Relaxed structures from a DFT study of In at the coincidence interface of Rh(111) with O-terminated α-quartz SiO2(0001)

They can include metastable forms and reference structures, such as a clean host or a free molecule. Learned potentials proposed many of the starting structures, and made any amorphous part.

A periodic cell (InO48Rh91Si20), relaxed in r2SCAN with the first 25 atoms held:
160
Lattice="9.4058 2.3273 0 -6.7184 6.982 0 1.2485 0.1723 25.9086" pbc="T T T"
Si 6.759 2.801 22.11
Si -1.368 5.138 22.058
Si 3.538 5.823 22.062
Si 2.086 1.313 22.208
O 3.373 4.377 22.746
O -1.417 3.805 22.944
O 6.399 4.162 22.872
O -1.533 6.417 23.088
O -4.511 6.906 23.083
O 6.554 1.607 23.213
O 1.36 2.375 23.244
O 3.611 6.901 23.314
Rh -2.983 6.443 24.559
Rh 3.714 4.147 24.734
Rh -0.254 1.803 24.829
Rh 5.121 1.808 24.815
Rh 1.062 4.144 24.845
Rh 6.403 4.155 24.824
Rh -0.327 6.392 24.82
Rh 5.032 6.444 24.834
Rh 1.053 8.769 24.837
Rh 3.719 8.832 24.817
Rh 2.431 1.874 24.937
Rh -1.655 4.065 24.865
Rh 2.333 6.461 24.858
Rh 2.506 0.877 1.046
Rh 3.823 3.208 1.036
Rh 6.518 3.217 1.039
Rh -2.926 5.531 1.05
Rh -0.22 5.524 1.029
Rh 5.137 5.533 1.044
Rh 1.151 7.872 1.048
Rh -0.194 0.861 1.103
Rh -1.565 3.207 1.103
Rh 1.156 3.215 1.109
Rh 2.475 5.527 1.111
Rh -1.547 7.844 1.115
Rh 3.84 7.865 1.059
Rh 7.852 2.413 3.243
Rh -4.245 4.759 3.235
Rh -0.207 2.419 3.264
Rh 2.481 2.417 3.253
Rh 5.173 2.416 3.271
Rh -1.564 4.739 3.271
Rh 3.823 4.743 3.253
Rh 6.513 4.741 3.259
Rh 1.13 4.754 3.266
Rh -5.581 7.07 3.257
Rh -2.887 7.071 3.285
Rh -0.213 7.066 3.254
Rh 2.476 7.068 3.287
Rh -2.907 3.976 5.448
Rh -0.212 3.984 5.449
Rh 1.137 1.655 5.454
Rh 3.82 1.654 5.464
Rh 6.5 1.651 5.462
Rh 2.476 3.979 5.454
Rh 5.162 3.984 5.45
Rh 7.857 3.973 5.459
Rh -4.246 6.305 5.465
Rh -1.552 6.301 5.46
Rh 1.14 6.31 5.463
Rh 3.816 6.304 5.458
Rh 2.475 8.633 5.46
Rh -0.218 0.891 7.641
Rh -1.55 3.216 7.644
Rh 6.509 3.216 7.644
Rh -0.201 5.543 7.642
Rh 5.164 5.542 7.624
Rh 2.465 0.879 7.652
Rh 1.125 3.22 7.654
Rh 3.805 3.212 7.657
Rh -2.896 5.53 7.654
Rh 2.473 5.535 7.696
Rh -1.55 7.863 7.653
Rh 1.143 7.868 7.656
Rh 3.813 7.864 7.67
Rh -0.238 2.428 9.825
Rh 5.163 2.447 9.783
Rh 6.49 4.744 9.844
Rh 3.797 4.761 9.843
Rh -5.59 7.088 9.837
Rh -2.92 7.076 9.817
Rh -0.221 7.085 9.811
Rh 5.155 7.109 9.818
Rh 2.482 2.427 9.851
Rh 7.826 2.419 9.873
Rh -1.549 4.729 9.858
Rh 1.156 4.76 9.902
Rh 2.473 7.088 9.921
Rh 3.809 1.645 11.929
Rh 1.131 1.725 11.93
Rh -2.884 3.979 11.942
Rh 5.159 4.014 11.949
Rh -1.575 6.262 11.921
Rh 6.452 1.697 11.982
Rh -0.203 4.025 12.045
Rh 7.848 4.004 12.011
Rh 3.83 6.379 12.014
Rh 2.429 8.668 12.005
Rh 1.077 6.419 12.067
Rh 2.465 4.048 12.192
In -4.316 6.417 12.586
O 5.104 1.397 13.749
O 3.966 3.69 13.71
O 5.523 6.091 13.706
O 1.158 4.089 13.804
O 8.026 4.082 13.968
O 2.938 8.894 13.95
O 0.466 6.615 14.14
Rh -1.564 6.509 14.409
O -3.606 6.231 14.637
Si 4.462 2.565 14.758
Si 8.989 3.11 14.822
Si 1.247 5.36 14.837
Si -3.489 4.632 14.995
O 2.729 5.853 15.261
O -1.859 4.638 15.379
O 0.782 1.663 15.483
O 3.363 1.856 15.699
O 5.633 3.159 15.681
O 8.154 2.469 16.062
O 0.543 4.92 16.241
O 5.111 6.399 16.257
Si 1.999 1.526 16.518
Si 3.571 6.044 16.631
Si 6.706 2.565 16.737
Si -0.944 4.627 16.771
O -4.78 7.057 17.241
O -0.494 8.071 17.179
O -1.134 3.179 17.406
O 3.502 4.68 17.473
O 3.051 7.268 17.545
O 1.888 2.605 17.71
O -1.426 5.771 17.809
O 6.708 3.51 18.04
Si 3.775 8.503 18.309
Si 2.595 3.813 18.492
Si -0.939 7.189 18.457
Si 7.368 4.866 18.591
O 9.3 2.339 19.03
O 6.214 5.891 18.995
O 1.418 4.688 19.151
O -2.156 7.89 19.256
O 0.308 6.998 19.466
O 4.775 7.989 19.46
O 3.567 3.299 19.658
O -1.084 2.27 19.863
Si 5.696 6.875 20.159
Si 9.113 3.27 20.34
Si 1.055 5.803 20.258
Si 4.368 2.096 20.357
O 5.819 2.604 20.814
O 1.183 1.271 20.879
O -2.479 5.278 20.897
O 2.367 6.305 21.039
O 4.899 5.988 21.223
O 0.076 5.186 21.36
O 8.281 2.622 21.558
O 3.576 1.613 21.675

A periodic cell (InO48Rh91Si20), relaxed in r2SCAN with the first 25 atoms held:
160
Lattice="9.4058 2.3273 0 -6.7184 6.982 0 1.2485 0.1723 25.9086" pbc="T T T"
Si 6.759 2.801 22.11
Si -1.368 5.138 22.058
Si 3.538 5.823 22.062
Si 2.086 1.313 22.208
O 3.373 4.377 22.746
O -1.417 3.805 22.944
O 6.399 4.162 22.872
O -1.533 6.417 23.088
O -4.511 6.906 23.083
O 6.554 1.607 23.213
O 1.36 2.375 23.244
O 3.611 6.901 23.314
Rh -2.983 6.443 24.559
Rh 3.714 4.147 24.734
Rh -0.254 1.803 24.829
Rh 5.121 1.808 24.815
Rh 1.062 4.144 24.845
Rh 6.403 4.155 24.824
Rh -0.327 6.392 24.82
Rh 5.032 6.444 24.834
Rh 1.053 8.769 24.837
Rh 3.719 8.832 24.817
Rh 2.431 1.874 24.937
Rh -1.655 4.065 24.865
Rh 2.333 6.461 24.858
Rh 2.501 0.86 1.044
Rh 3.817 3.192 1.033
Rh 6.512 3.204 1.037
Rh -0.226 5.51 1.03
Rh 5.133 5.521 1.048
Rh 1.146 7.858 1.047
Rh -0.201 0.845 1.101
Rh -1.571 3.194 1.103
Rh 1.147 3.197 1.113
Rh -2.93 5.517 1.05
Rh 2.469 5.508 1.109
Rh -1.554 7.827 1.116
Rh 3.834 7.847 1.066
Rh 7.843 2.383 3.239
Rh -4.257 4.728 3.247
Rh 3.812 4.712 3.249
Rh -0.216 2.39 3.265
Rh 2.472 2.388 3.256
Rh 5.162 2.385 3.267
Rh -1.575 4.706 3.276
Rh 1.121 4.725 3.269
Rh 6.501 4.707 3.263
Rh -5.592 7.044 3.256
Rh -2.897 7.04 3.288
Rh -0.223 7.035 3.251
Rh 2.466 7.04 3.288
Rh 5.144 3.933 5.45
Rh 7.838 3.93 5.448
Rh 1.125 1.61 5.463
Rh 3.804 1.606 5.468
Rh 6.49 1.608 5.452
Rh -2.923 3.928 5.451
Rh -0.225 3.935 5.46
Rh 2.459 3.931 5.458
Rh -4.253 6.258 5.474
Rh -1.567 6.258 5.459
Rh 1.123 6.266 5.457
Rh 3.795 6.256 5.471
Rh 2.465 8.595 5.464
Rh -0.237 0.823 7.64
Rh -1.564 3.143 7.642
Rh -0.22 5.482 7.636
Rh 5.14 5.48 7.636
Rh 2.439 0.837 7.667
Rh 6.492 3.146 7.655
Rh 1.101 3.166 7.685
Rh 3.788 3.16 7.653
Rh -2.923 5.472 7.652
Rh 2.448 5.473 7.682
Rh -1.573 7.804 7.66
Rh 1.117 7.802 7.65
Rh 3.783 7.808 7.667
Rh 5.118 2.379 9.789
Rh -1.58 4.667 9.815
Rh 6.462 4.679 9.825
Rh -5.612 7.007 9.832
Rh -2.937 7.01 9.802
Rh -0.234 7.002 9.808
Rh 5.115 7.028 9.803
Rh -0.243 2.373 9.852
Rh 2.411 2.363 9.912
Rh 7.81 2.354 9.873
Rh 3.74 4.694 9.855
Rh 2.442 7.018 9.929
Rh 1.098 4.679 9.967
Rh 3.797 1.554 11.92
Rh -2.985 3.904 11.906
Rh 5.133 3.927 11.942
Rh -1.568 6.205 11.903
Rh 1.147 1.487 12.02
Rh 6.439 1.625 11.98
Rh 7.744 3.913 11.982
Rh 3.797 6.304 12.03
Rh 2.447 8.596 12.024
Rh -4.201 6.226 12.069
Rh 1.081 6.384 12.066
Rh 2.458 3.952 12.19
In -0.325 3.848 12.534
O 5.047 1.413 13.713
O 9.829 2.564 13.698
O 3.93 3.714 13.705
O 5.492 5.988 13.697
O -1.314 2.202 13.97
O 1.253 4.129 13.985
O 0.437 6.654 14.15
O -3.654 6.22 14.297
Rh -1.624 6.545 14.366
Si 4.402 2.569 14.737
Si 8.986 3.455 14.783
Si -3.545 4.688 14.869
Si 1.248 5.466 14.912
O 2.716 6.003 15.3
O -1.916 4.727 15.357
O 3.301 1.838 15.656
O 0.682 1.874 15.691
O 5.564 3.158 15.67
O 8.096 2.531 15.785
O 5.093 6.558 16.206
O 0.496 5.067 16.299
Si 1.987 1.598 16.577
Si 6.731 2.602 16.641
Si 3.593 6.136 16.648
Si -1.008 4.753 16.764
O -4.798 7.098 17.227
O -0.382 8.11 17.165
O -1.147 3.311 17.418
O 3.545 4.747 17.458
O 3.055 7.313 17.604
O 2.002 2.639 17.796
O -1.512 5.895 17.789
O 6.798 3.565 17.927
Si 3.789 8.558 18.332
Si -0.941 7.28 18.44
Si 2.65 3.911 18.52
Si 7.371 4.922 18.564
O 9.305 2.398 19.025
O 6.172 5.896 18.98
O 1.441 4.779 19.124
O 4.554 1.055 19.178
O 0.255 7.037 19.5
O 4.8 8.047 19.475
O 3.601 3.444 19.726
O -1.104 2.308 19.85
Si 5.692 6.894 20.154
Si 9.102 3.317 20.341
Si 1.042 5.846 20.266
Si 4.361 2.171 20.352
O 5.828 2.621 20.81
O 1.171 1.308 20.885
O -2.468 5.276 20.885
O 2.355 6.331 21.059
O 4.891 6.01 21.216
O 0.077 5.183 21.355
O 3.568 1.619 21.643
O 8.28 2.645 21.551

A periodic cell (InO48Rh91Si20), relaxed in r2SCAN with the first 25 atoms held:
160
Lattice="9.4058 2.3273 0 -6.7184 6.982 0 1.2485 0.1723 25.9086" pbc="T T T"
Si 6.759 2.801 22.11
Si -1.368 5.138 22.058
Si 3.538 5.823 22.062
Si 2.086 1.313 22.208
O 3.373 4.377 22.746
O -1.417 3.805 22.944
O 6.399 4.162 22.872
O -1.533 6.417 23.088
O -4.511 6.906 23.083
O 6.554 1.607 23.213
O 1.36 2.375 23.244
O 3.611 6.901 23.314
Rh -2.983 6.443 24.559
Rh 3.714 4.147 24.734
Rh -0.254 1.803 24.829
Rh 5.121 1.808 24.815
Rh 1.062 4.144 24.845
Rh 6.403 4.155 24.824
Rh -0.327 6.392 24.82
Rh 5.032 6.444 24.834
Rh 1.053 8.769 24.837
Rh 3.719 8.832 24.817
Rh 2.431 1.874 24.937
Rh -1.655 4.065 24.865
Rh 2.333 6.461 24.858
Rh 2.506 0.867 1.046
Rh 3.82 3.199 1.032
Rh 6.518 3.208 1.039
Rh -0.221 5.517 1.031
Rh 5.14 5.524 1.048
Rh 1.153 7.864 1.046
Rh -0.194 0.85 1.105
Rh -1.565 3.198 1.104
Rh 1.153 3.205 1.111
Rh -2.924 5.52 1.051
Rh 2.475 5.517 1.112
Rh -1.548 7.833 1.12
Rh 3.842 7.854 1.063
Rh 7.854 2.393 3.245
Rh -4.243 4.74 3.242
Rh -0.206 2.401 3.265
Rh 2.483 2.399 3.255
Rh 5.173 2.397 3.27
Rh -1.563 4.72 3.276
Rh 1.132 4.735 3.269
Rh 3.824 4.723 3.253
Rh 6.512 4.72 3.266
Rh -0.214 7.047 3.26
Rh 2.476 7.049 3.29
Rh -5.58 7.053 3.259
Rh -2.884 7.054 3.288
Rh 1.136 1.626 5.463
Rh 3.818 1.627 5.472
Rh 6.513 1.623 5.466
Rh -2.908 3.944 5.458
Rh 2.473 3.95 5.457
Rh 7.855 3.95 5.455
Rh -0.212 3.953 5.456
Rh 5.162 3.951 5.451
Rh -4.246 6.279 5.464
Rh -1.558 6.27 5.471
Rh 1.14 6.282 5.46
Rh 3.818 6.277 5.47
Rh 2.481 8.608 5.463
Rh 3.805 3.171 7.643
Rh -2.89 5.496 7.649
Rh -0.196 5.506 7.641
Rh 5.158 5.511 7.645
Rh 1.131 7.837 7.649
Rh 2.458 0.847 7.671
Rh -0.215 0.853 7.655
Rh -1.546 3.171 7.658
Rh 1.124 3.182 7.673
Rh 6.505 3.18 7.656
Rh 2.469 5.491 7.69
Rh -1.561 7.83 7.656
Rh 3.811 7.825 7.68
Rh 5.146 2.404 9.788
Rh 3.787 4.731 9.839
Rh 6.478 4.707 9.84
Rh -2.915 7.035 9.804
Rh -0.222 7.046 9.803
Rh 5.151 7.041 9.839
Rh -0.216 2.383 9.864
Rh 2.453 2.39 9.91
Rh 7.829 2.387 9.878
Rh -1.54 4.679 9.854
Rh 1.158 4.733 9.907
Rh -5.584 7.025 9.853
Rh 2.459 7.058 9.887
Rh 3.829 1.589 11.921
Rh -2.853 3.928 11.943
Rh 5.154 3.938 11.937
Rh -1.583 6.233 11.907
Rh 1.139 1.533 12.041
Rh 6.478 1.66 11.982
Rh -0.182 3.973 12.041
Rh 7.804 3.989 12.026
Rh 2.46 8.652 12.028
Rh -4.196 6.287 12.065
Rh 1.036 6.376 12.061
Rh 2.429 3.956 12.24
In 3.757 6.313 12.392
O 5.03 1.413 13.718
O 9.837 2.567 13.726
O 3.924 3.719 13.741
O 5.552 5.961 13.753
O 1.118 4.098 13.85
O 7.911 4.354 13.989
O 0.41 6.645 14.142
O -3.666 6.208 14.311
Rh -1.638 6.536 14.355
Si 4.388 2.555 14.757
Si 8.936 3.419 14.797
Si 1.186 5.397 14.843
Si -3.533 4.688 14.912
O 2.685 5.919 15.228
O -1.927 4.736 15.401
O 3.255 1.839 15.65
O 0.628 1.897 15.673
O 5.559 3.11 15.698
O 8.119 2.473 15.849
O 5.04 6.552 16.206
O 0.498 4.997 16.261
Si 1.93 1.592 16.558
Si 3.535 6.103 16.606
Si 6.731 2.555 16.664
Si -0.995 4.71 16.781
O -4.864 7.08 17.185
O -0.396 8.063 17.175
O -1.154 3.262 17.415
O 3.496 4.718 17.421
O 2.99 7.286 17.555
O 1.961 2.609 17.801
O -1.47 5.839 17.834
O 6.787 3.519 17.952
Si 3.753 8.515 18.294
Si 2.626 3.883 18.506
Si -0.936 7.248 18.462
Si 7.372 4.88 18.571
O 9.293 2.346 19.037
O 6.182 5.858 18.992
O 1.433 4.763 19.126
O -2.163 8.003 19.196
O 4.796 7.997 19.407
O 0.265 7.035 19.52
O 3.603 3.421 19.694
O -1.087 2.277 19.848
Si 5.695 6.88 20.14
Si 4.363 2.162 20.348
Si 9.108 3.282 20.342
Si 1.045 5.833 20.27
O 5.826 2.623 20.81
O 1.177 1.276 20.881
O -2.474 5.273 20.882
O 2.356 6.322 21.058
O 4.888 6.015 21.215
O 0.078 5.171 21.358
O 3.566 1.629 21.646
O 8.281 2.631 21.56

A periodic cell (InO48Rh91Si20), relaxed in r2SCAN with the first 25 atoms held:
160
Lattice="9.4058 2.3273 0 -6.7184 6.982 0 1.2485 0.1723 25.9086" pbc="T T T"
Si 6.759 2.801 22.11
Si -1.368 5.138 22.058
Si 3.538 5.823 22.062
Si 2.086 1.313 22.208
O 3.373 4.377 22.746
O -1.417 3.805 22.944
O 6.399 4.162 22.872
O -1.533 6.417 23.088
O -4.511 6.906 23.083
O 6.554 1.607 23.213
O 1.36 2.375 23.244
O 3.611 6.901 23.314
Rh -2.983 6.443 24.559
Rh 3.714 4.147 24.734
Rh -0.254 1.803 24.829
Rh 5.121 1.808 24.815
Rh 1.062 4.144 24.845
Rh 6.403 4.155 24.824
Rh -0.327 6.392 24.82
Rh 5.032 6.444 24.834
Rh 1.053 8.769 24.837
Rh 3.719 8.832 24.817
Rh 2.431 1.874 24.937
Rh -1.655 4.065 24.865
Rh 2.333 6.461 24.858
Rh 2.506 0.87 1.043
Rh 3.823 3.202 1.034
Rh 6.518 3.211 1.037
Rh -0.219 5.519 1.029
Rh 5.141 5.528 1.046
Rh 1.152 7.866 1.046
Rh -0.195 0.854 1.103
Rh -1.564 3.202 1.105
Rh 1.153 3.207 1.111
Rh -2.923 5.524 1.052
Rh 2.476 5.519 1.111
Rh -1.548 7.836 1.116
Rh 3.842 7.857 1.06
Rh 7.853 2.401 3.24
Rh -4.243 4.745 3.24
Rh -0.206 2.407 3.266
Rh 2.483 2.406 3.256
Rh 5.173 2.402 3.271
Rh -1.562 4.726 3.277
Rh 1.133 4.742 3.266
Rh 3.824 4.729 3.251
Rh 6.512 4.726 3.264
Rh -5.579 7.06 3.254
Rh -2.885 7.058 3.284
Rh -0.212 7.053 3.251
Rh 2.477 7.057 3.287
Rh 1.136 1.634 5.459
Rh 3.82 1.631 5.467
Rh 6.507 1.637 5.455
Rh -2.908 3.953 5.457
Rh -0.212 3.962 5.453
Rh 2.476 3.957 5.459
Rh 5.162 3.958 5.451
Rh 7.854 3.957 5.455
Rh -4.245 6.29 5.462
Rh -1.549 6.281 5.466
Rh 1.141 6.295 5.458
Rh 3.818 6.287 5.459
Rh 2.478 8.618 5.459
Rh -2.896 5.505 7.647
Rh -0.202 5.525 7.63
Rh 5.165 5.519 7.628
Rh -0.213 0.863 7.65
Rh 2.462 0.855 7.659
Rh -1.546 3.178 7.657
Rh 1.124 3.195 7.663
Rh 3.809 3.189 7.655
Rh 6.511 3.183 7.663
Rh 2.468 5.505 7.677
Rh -1.556 7.845 7.661
Rh 1.14 7.845 7.651
Rh 3.806 7.836 7.671
Rh 5.145 2.429 9.807
Rh -1.544 4.694 9.839
Rh 3.794 4.74 9.832
Rh 6.497 4.716 9.834
Rh -5.581 7.041 9.84
Rh -2.908 7.047 9.798
Rh -0.21 7.066 9.809
Rh 5.159 7.065 9.803
Rh -0.206 2.403 9.866
Rh 2.451 2.402 9.892
Rh 7.842 2.398 9.886
Rh 1.134 4.744 9.874
Rh 2.474 7.047 9.935
Rh 3.853 1.589 11.916
Rh -2.898 3.969 11.921
Rh -1.558 6.247 11.896
Rh 1.099 1.542 12.019
Rh 6.465 1.708 11.997
Rh -0.233 3.992 12.037
Rh 5.185 3.971 11.962
Rh 7.838 4.015 12.04
Rh 3.857 6.355 12.018
Rh 2.458 8.607 12.038
Rh -4.198 6.311 12.063
Rh 1.075 6.431 12.068
In 2.472 3.964 12.391
O 5.425 6.002 13.62
O 4.987 1.439 13.725
O 9.823 2.519 13.716
O 0.966 4.168 13.928
O 3.901 3.763 13.961
O 7.912 4.304 14.015
O 0.336 6.721 14.154
O -3.731 6.214 14.257
Rh -1.704 6.552 14.334
Si 8.961 3.382 14.815
Si -3.636 4.679 14.834
Si 4.411 2.55 14.85
Si 1.066 5.465 14.895
O 2.555 5.97 15.281
O -2.031 4.735 15.356
O 0.695 1.859 15.642
O 5.639 3.049 15.741
O 3.336 1.76 15.765
O 8.188 2.447 15.91
O 4.964 6.511 16.128
O 0.37 5.072 16.309
Si 1.954 1.546 16.59
Si 3.475 6.077 16.602
Si 6.791 2.491 16.715
Si -1.125 4.716 16.762
O -4.873 7.032 17.203
O -0.352 7.996 17.201
O -1.244 3.248 17.364
O 3.456 4.669 17.387
O 3.001 7.232 17.622
O 1.929 2.568 17.831
O -1.6 5.833 17.836
O 6.813 3.453 18.008
Si 3.752 8.482 18.325
Si 2.607 3.855 18.504
Si -0.976 7.207 18.468
Si 7.358 4.854 18.569
O 6.157 5.814 19.008
O 9.293 2.321 19.058
O 1.421 4.734 19.137
O 4.541 1.03 19.19
O 4.807 7.991 19.437
O 0.209 6.973 19.54
O 3.604 3.424 19.69
O -1.057 2.292 19.822
Si 5.702 6.861 20.148
Si 4.361 2.164 20.346
Si 9.113 3.289 20.338
Si 1.039 5.803 20.281
O 5.825 2.619 20.813
O 1.182 1.28 20.881
O -2.45 5.256 20.863
O 2.362 6.312 21.045
O 4.903 6.016 21.243
O 0.099 5.153 21.4
O 3.567 1.632 21.649
O 8.281 2.651 21.561

A periodic cell (InO48Rh91Si20), relaxed in r2SCAN with the first 25 atoms held:
160
Lattice="9.4058 2.3273 0 -6.7184 6.982 0 1.2485 0.1723 25.9086" pbc="T T T"
Si 6.759 2.801 22.11
Si -1.368 5.138 22.058
Si 3.538 5.823 22.062
Si 2.086 1.313 22.208
O 3.373 4.377 22.746
O -1.417 3.805 22.944
O 6.399 4.162 22.872
O -1.533 6.417 23.088
O -4.511 6.906 23.083
O 6.554 1.607 23.213
O 1.36 2.375 23.244
O 3.611 6.901 23.314
Rh -2.983 6.443 24.559
Rh 3.714 4.147 24.734
Rh -0.254 1.803 24.829
Rh 5.121 1.808 24.815
Rh 1.062 4.144 24.845
Rh 6.403 4.155 24.824
Rh -0.327 6.392 24.82
Rh 5.032 6.444 24.834
Rh 1.053 8.769 24.837
Rh 3.719 8.832 24.817
Rh 2.431 1.874 24.937
Rh -1.655 4.065 24.865
Rh 2.333 6.461 24.858
Rh 2.517 0.872 1.046
Rh 3.833 3.202 1.034
Rh 6.528 3.215 1.04
Rh -0.209 5.521 1.03
Rh 5.15 5.529 1.05
Rh 1.163 7.868 1.047
Rh -0.183 0.856 1.106
Rh -1.552 3.204 1.101
Rh 1.168 3.211 1.111
Rh -2.912 5.526 1.055
Rh 2.489 5.523 1.115
Rh -1.536 7.84 1.118
Rh 3.853 7.862 1.057
Rh 7.878 2.404 3.243
Rh -4.219 4.748 3.24
Rh -0.184 2.412 3.266
Rh 2.506 2.411 3.256
Rh 5.197 2.408 3.275
Rh -1.54 4.73 3.275
Rh 1.155 4.746 3.269
Rh 3.848 4.736 3.261
Rh 6.537 4.731 3.266
Rh -5.556 7.064 3.26
Rh -2.861 7.063 3.286
Rh -0.187 7.058 3.255
Rh 2.503 7.06 3.29
Rh 1.171 1.642 5.467
Rh 3.854 1.638 5.465
Rh 6.543 1.641 5.459
Rh -2.866 3.959 5.461
Rh -0.175 3.97 5.453
Rh 2.511 3.968 5.459
Rh 5.192 3.963 5.461
Rh 7.89 3.962 5.457
Rh -4.209 6.295 5.463
Rh -1.517 6.291 5.463
Rh 1.176 6.299 5.466
Rh 3.853 6.3 5.475
Rh 2.514 8.625 5.465
Rh -1.51 3.198 7.646
Rh 3.866 3.205 7.649
Rh -0.156 5.528 7.638
Rh 5.21 5.527 7.64
Rh -0.163 0.872 7.664
Rh 2.508 0.869 7.664
Rh 1.168 3.204 7.665
Rh 6.565 3.197 7.659
Rh -2.855 5.515 7.655
Rh 2.515 5.514 7.705
Rh -1.51 7.847 7.664
Rh 3.858 7.836 7.669
Rh 1.188 7.857 7.656
Rh -0.16 2.406 9.848
Rh 2.532 2.406 9.845
Rh 5.217 2.431 9.791
Rh -1.482 4.7 9.85
Rh -2.873 7.066 9.807
Rh -0.149 7.067 9.806
Rh 5.217 7.071 9.822
Rh 7.915 2.403 9.897
Rh 1.218 4.731 9.906
Rh 3.848 4.745 9.864
Rh 6.554 4.718 9.853
Rh -5.538 7.051 9.868
Rh 2.536 7.06 9.938
Rh 3.925 1.602 11.917
Rh -1.525 6.273 11.893
Rh 6.546 1.687 11.987
Rh -2.792 3.967 11.955
Rh -0.149 4.045 12.036
Rh 5.206 3.974 11.955
Rh 7.883 3.983 12.046
Rh 3.931 6.367 12.034
Rh -4.146 6.294 12.086
Rh 1.127 6.392 12.071
Rh 2.52 8.622 12.06
Rh 2.547 4.058 12.238
In 1.234 1.66 12.272
O 5.467 6.009 13.626
O 5.105 1.429 13.733
O 3.982 3.744 13.755
O 1.144 4.083 13.817
O 7.893 3.99 14.023
O 2.642 8.7 14.033
O 0.393 6.606 14.139
O -3.702 6.232 14.278
Rh -1.649 6.531 14.341
Si 4.446 2.57 14.761
Si -3.62 4.691 14.839
Si 1.159 5.357 14.848
Si 8.862 3.01 14.863
O -2.006 4.702 15.328
O 2.622 5.858 15.293
O 0.763 1.554 15.35
O 3.327 1.805 15.634
O 5.587 3.135 15.734
O 4.997 6.516 16.14
O 8.117 2.504 16.209
O 0.411 4.887 16.213
Si 1.951 1.501 16.441
Si 3.512 6.074 16.619
Si -1.087 4.611 16.718
Si 6.636 2.548 16.815
O -4.818 7.054 17.209
O -0.556 8.038 17.201
O -1.281 3.143 17.317
O 3.5 4.695 17.45
O 1.844 2.629 17.593
O 3.016 7.266 17.585
O -1.508 5.733 17.805
O 6.61 3.485 18.122
Si 3.756 8.514 18.31
Si 2.587 3.787 18.434
Si -0.976 7.127 18.466
Si 7.306 4.86 18.582
O 9.294 2.367 19.027
O 6.174 5.908 18.988
O 1.425 4.636 19.15
O -2.164 7.822 19.305
O 0.301 6.934 19.434
O 4.771 8.022 19.46
O 3.564 3.225 19.574
O -1.086 2.302 19.819
Si 1.059 5.76 20.247
Si 5.684 6.898 20.158
Si 9.108 3.307 20.327
Si 4.366 2.072 20.35
O 5.806 2.6 20.82
O 1.176 1.296 20.879
O -2.479 5.279 20.895
O 2.365 6.282 21.028
O 4.896 6.005 21.226
O 0.077 5.167 21.36
O 8.275 2.652 21.542
O 3.571 1.627 21.68
